Calculated properties

Si dangling bond (backed by three O) with added H near the interface of SiO2 on Si(001) under 1.5% biaxial compression, 3.3 Å into the amorphous SiO2 from interface 2 / r²SCAN (remark: one site in one model; a lower structure may be missing; the same calculation in HSE06 missed its lab check) / E$_{bind}$(H) referenced to H interstitial 5.6 Å deep in a-SiO$_2$, E$_F$ = E$_V$ of Si, positive for binding: 2.79 eV / H binding energy (positive if bound) relative to interstitial H 5.6 Å into amorphous SiO$_2$, Fermi level at mid-gap of Si: 3.08 eV / hydrogen binding energy relative to the interstitial 5.6 Å inside amorphous SiO$_2$, with the Fermi level at the silicon conduction band minimum (positive if bound): 3.37 eV